crystal; space group; case; method; calculated band gap E_g [eV]
Au9Sn; C2/m; (100) surface, 14.0 Å film; DFT-HSE06; 0.00